Task: estimate the transition-state theory on ωB97M-V//r²SCAN+rVV10 result for the reaction O-H* + Ru(dmbd)(CO)3 → O-Ru(CO)3(dmbd·H)* (Ru(dmbd)(CO)3 = tricarbonyl(2,3-dimethylbutadiene)ruthenium) at a full inhibitor layer of bis(dimethylamino)dimethylsilane (bound by SiMe2(NMe2)2 + H* → SiC4H12N* + C2H7N; 0.7 per nm²) on methylated amorphous SiO2 as a model for SiOCH, with 2.8 Si–CH3 nm⁻² and 1.4 OH nm⁻² (1.45 nm² supercell, gas pressure 10 Pa) (remark: not checked against measurements; one patch of a glass that a learned potential made; the slab may have a lower form; with estimated vibrations).
Answer: log k (base 10, k in s⁻¹) for the surface reaction from the adsorbed state at 250 °C -19.3